Computed values

crystal & space group & system & theory & dissociative adsorption barrier of gas-phase NH3 (MLIP, on MLIP-relaxed structures) [eV] & energy barrier for NH3(ads) dissociation from a machine learning force field (MLFF), with structures optimised by the same model [eV] \\
\hline
SrZnSb2 & P4/nmm & (102)-oriented surface & PET-MAD (on structures that it relaxed, not DFT) & 0.29 & 1.12 \\